First-principles data

Q: What does ωB97M-V//r²SCAN+rVV10 give for AlMe3 on the 2×1-reconstructed Si(100) surface, Br-terminated with one Br on each dimer atom (coverage 0.85 per nm², reacted: split into AlC2H6Br (with Br from the surface, unbound) and CH3 (on Si), 1 Al-C bond opened) (remark: not checked against measurements; counts from the monomer, though the vapour can be largely dimers; other products may be lower)?
A: The reactive adsorption energy E_ads vs. gas-phase adsorbate (more negative = stronger binding) is -1.52 eV.

Q: What does ωB97M-V//r²SCAN+rVV10 give for CF₂/a-InGaZnO₄, clean amorphous surface (coverage 0.86 per nm², reacted: split into CF (on Ga and O) and F (on Ga and Zn), 1 C-F bond opened) (remark: not checked against measurements; one small patch, and a learned potential made the glass; other products may be lower)?
A: The reactive adsorption energy E_ads vs. gas-phase adsorbate (more negative = stronger binding) is -3.73 eV.

Task: estimate the vdW-DF2 result for BCl3 adsorbed on bare Ni(111) (coverage 1.20 per nm², reacted: split into BCl2 (on Ni) and Cl (on Ni), 1 B-Cl bond opened) (remark: the same calculation in r2SCAN+rVV10 missed its lab check; other products may be lower).
Answer: reactive adsorption energy E_ads vs. gas-phase adsorbate (more negative = stronger binding) -0.92 eV

Q: What does r²SCAN+rVV10 give for H2S adsorbed on W(110), with half a layer of O in threefold hollows (2×1) (coverage 0.88 per nm², reacted: split into SH (on W) and H (on W), 1 S-H bond opened) (remark: not checked against measurements; other products may be lower)?
A: The reactive adsorption energy E_ads vs. gas-phase adsorbate (more negative = stronger binding) is -2.11 eV.